Computed values

compound  symmetry  case  theory  remark  result
NbSi2  P6222  Bi on Nb's site  PBEsol on r²SCAN geometries  not checked against measurements  solution energy of Bi relative to bulk Bi and bulk Nb 6.18 eV
IrO2  P42/mnm  carbon interstitial, most stable site, C taken from diamond  r²SCAN+rVV10 on rescaled r²SCAN geometries  not checked against measurements  energy of solution ΔE_sol (ZPE not included) 3.94 eV
Hf  P63/mmc  interstitial Pd  PBEsol on r²SCAN geometries  not checked against measurements  dissolution energy of Pd, referenced to bulk Pd 1.77 eV
Ru interstitial in a-TeO2  -  charge 0, mean over cells' lowest sites  r2SCAN  not checked against measurements; a learned potential made the glass  E_sol (ref. bulk Ru) 1.26 eV; solution energy (atomic Ru reference) -5.01 eV
AuAl2  Fm-3m  yttrium on the aluminum site, rich limits set by the pure elements or spontaneous vacancies, ignoring other compounds  optB86b-vdW on r²SCAN geometries  not checked against measurements; may not be converged with the cell's size  heat of solution of bulk yttrium at the Au-rich limit -0.23 eV; heat of solution of bulk yttrium at the Al-rich limit 0.43 eV
ZrSi2  Cmcm  tin on the zirconium site, rich limits set by the pure elements or spontaneous vacancies, ignoring other compounds  RPBE on r²SCAN geometries  not checked against measurements  heat of solution of bulk tin at the Zr-rich limit 4.58 eV; heat of solution of bulk tin at the Si-rich limit 2.92 eV
Ta2AlC  P63/mmc  nitrogen interstitial, most stable site, N next to 3 Al and 2 Ta, N taken from N2 gas  RPBE on rescaled r²SCAN geometries  not checked against measurements  energy of solution ΔE_sol (ZPE not included) -0.94 eV; heat of solution with the ZPE correction calculated in r2SCAN -0.90 eV
V2N  P-31m  Au on N's site, the lowest of the inequivalent sites  optB86b-vdW on r²SCAN geometries  not checked against measurements  solution energy of Au relative to bulk Au and N2 8.02 eV
RuAl  Pm-3m  Sc on Ru's site, rich limits set by the pure elements or spontaneous vacancies, ignoring other compounds  RPBE on r²SCAN geometries  not checked against measurements  heat of solution of bulk scandium at the Ru-rich limit 0.33 eV; heat of solution of bulk scandium at the Al-rich limit -0.93 eV
Ir  Fm-3m  Ca on Ir's site  RPBE on r²SCAN geometries  not checked against measurements  dissolution energy of Ca, referenced to bulk Ca 0.78 eV
Mo3Si  Pm-3n  S bound to the Mo vacancy, S next to 6 Mo and 3 Si, including the vacancy's formation, S taken from H2S with release of H2, removed Mo referred to the pure element  PBEsol on rescaled r²SCAN geometries  not checked against measurements  energy of solution ΔE_sol (ZPE not included) 1.94 eV; heat of solution with the ZPE correction calculated in r2SCAN 1.85 eV
RhAl  Pm-3m  zirconium on the aluminum site, rich limits set by the pure elements or spontaneous vacancies, ignoring other compounds  RPBE on r²SCAN geometries  not checked against measurements  heat of solution of bulk zirconium at the Rh-rich limit -0.97 eV; heat of solution of bulk zirconium at the Al-rich limit 0.61 eV